ωB97X-D3(BJ) run on gaseous RhI3⁺, doublet, rearranged, cation of: rhodium triiodide (remark: a ground state's spin is unsure) finished: zero-point energy = 0.059 eV
r²SCAN run on low-density a-InGaZnO4 model with ρ = 4.75 g·cm⁻³, Zn atom (bonded to 4 O; 2.79 Å from the defect) at interstitial H (charge +1; as a hydroxyl; nearest metals Zn at 2.5 Å, In at 2.6 Å, Ga at 2.6 Å, Zn at 2.6 Å and Zn at 2.8 Å) (remark: not checked against measurements; a learned potential made the glass; includes a lasting rearrangement of the glass; without the cell's charged background, about 0.2 eV higher per unit of positive charge; with the core hole its sign may differ) finished: initial-state Zn 1s binding-energy shift (relative to its element's mean in the defect-free film) = 0.15 eV, initial-state Zn 1s binding-energy shift (relative to the same atom without the defect) = -0.27 eV
r2SCAN+rVV10 run on an O vacancy near the interface of monoclinic HfO2(001) on amorphous SiO2, 6.0 Å into the amorphous SiO2 from interface 1, total charge 0, reaction: Si-Si + a free H atom → Si• + H-Si, or a bridge of H (remark: one path at one site in one model; not checked against measurements) finished: energy of the initial state relative to the neutral site alone and a free H atom = -0.14 eV, energy of the transition state relative to the neutral site alone and a free H atom = -0.09 eV, energy of the final state relative to the neutral site alone and a free H atom = -0.83 eV
r2SCAN+rVV10 run on amorphous hydrogenated silicon carbide (a-SiC:H) containing 42 at.% hydrogen (Si40C44H60 model), reaction Si-CH3 + NH3 → Si-NH2 + CH4 of one molecule with one Si-CH3 bond, at one 1.89 Å bond picked as typical, with the attacked Si bonded to 4 C, and the leaving C to 3 H and 1 Si at angles of 111°, 111° and 112° to the bond, before the molecule comes (remark: the glass is a bond-switching model) finished: Bader charge of the attacked Si = 2.72 e, Bader charge of the leaving C = -0.70 e
r²SCAN run on oxygen vacancy in amorphous In–Ga–Zn–O (In:Ga:Zn = 1:4:1), averaged over O sites with O–Ga coordination number 3 (remark: a learned potential made the glass; not checked against measurements) finished: energy relative to the average O site (charge +2) = 0.16 eV
r²SCAN run on potassium interstitial in amorphous Na2Si2O5, +1 charge state, average over supercells (remark: not checked against measurements; a learned potential made the glass) finished: barrier to migrate 10 Å from its lowest site = 1.08 eV
ωB97M-V/C-PCM//B3LYP-D4 with no outer waters and a literature proton hydration energy run on aqueous half-reaction [IrCl2(H2O)4]²⁺ + e⁻ ⇌ [IrCl2(H2O)4]⁺ (remark: the same calculation in ωB97M-V/SMD missed its lab check) finished: standard reduction potential vs SHE = 2.97 V
transition-state theory on HSE06-D3(BJ)//r2SCAN+rVV10 run on β-Si3N4(0001) with 6.0 NH2 and 6.0 NH per nm², reaction N-H* + SiH4 → N-SiH3* + H2 (first ligand exchange), 1.50 nm² cell (remark: r2SCAN+rVV10 missed its lab check on barriers) finished: log10 of the rate constant of crossing the barrier in s⁻¹ (from the adsorbed state, 300 °C) = 0.0, log10 of the rate constant of crossing the barrier in s⁻¹ (from the adsorbed state, 400 °C) = 1.7
r2SCAN on r2SCAN+rVV10 geometries run on bare Cu(111), Ru atom (bonded to 7 C) of intact adsorbed tricarbonyl(1,3-cyclohexadiene)ruthenium, coverage 1.14 per nm² (remark: at best metastable, as a reacted form is lower) finished: Bader charge of Ru (ground state) = 0.62 e, Bader charge of Ru (with the core hole, counting its charge) = 0.26 e, adsorbate's gain of Bader electrons with the core hole (which overstates the charge transfer) = 0.93
HSE06 on r2SCAN+rVV10 geometries run on a 5-layer stack of MoS2 in AbA BcB AbA CaC AcA stacking, sites lettered from the bottom, anions in capitals (remark: not checked against measurements) finished: mean electrostatic potential at layer 2's atoms minus layer 1's (from the bottom) = -42.4 mV, mean electrostatic potential at layer 3's atoms minus layer 2's (from the bottom) = 51.0 mV, mean electrostatic potential at layer 4's atoms minus layer 3's (from the bottom) = 50.6 mV, mean electrostatic potential at layer 5's atoms minus layer 4's (from the bottom) = -6.7 mV
r²SCAN run on amorphous mixed oxide of indium, gallium and zinc in the atomic proportions 10:1:1, O atom (bonded to 3 In and 1 Zn; 3.07 Å from the defect) at an O vacancy (charge +2; the missing O was bonded to 3 In and 1 Zn; nearest metals Zn at 2.3 Å, In at 2.3 Å, In at 2.4 Å, In at 2.7 Å and Zn at 3.1 Å) (remark: not checked against measurements; a learned potential made the glass; without the cell's charged background, about 0.2 eV higher per unit of positive charge; with the core hole its sign may differ) finished: initial-state O 1s binding-energy shift (relative to its element's mean in the defect-free film) = 0.68 eV, initial-state O 1s binding-energy shift (relative to the same atom without the defect) = 0.37 eV
ωB97M-V/SMD//B3LYP-D4 run on Si-N bond breaking in silicon nitride (modeled by the cluster Si(NH2)2(OH)-NHSiH3) by an aqueous etchant of HF plus H3PO4, associative route in 1 M pre-associated etchant with 3 extra explicit solvent waters, an alternative to the lowest-lying route located (remark: this method missed its lab check; ωB97M-V's Si-N barriers are far below those from measured etch rates) finished: Gibbs energy barrier at 25 °C (largest rise from the reactants or any minimum reached first) = 65.2 kJ/mol